Compound	Symmetry	System	Theory	Remark	Substitution energy [eV]
Sn₃PtS₆Se₂	No. 156	P_{Se} (next to 3 Pt), 1 out of 6	LDA	doubtful: it includes the strain energy of another functional's geometry	0.64
TiNb₃Co₇Cu	No. 160	Ag_{Cu}, 1 out of 4	HSE06	-	1.33